compound, case, functional, remark, molecular adsorption energy (negative if bound) [eV]
amorphous Al2O3 with 7.2 F per nm², "MoO2Cl2 adsorbed on a full inhibitor layer of aniline (bound by aniline → aniline*; 0.9 per nm²), 1.11 nm² cell", rev-vdW-DF2//r2SCAN+rVV10, not checked against measurements; includes a rearrangement of the surface; one patch of a glass that a learned potential made; the slab has a lower form, -0.75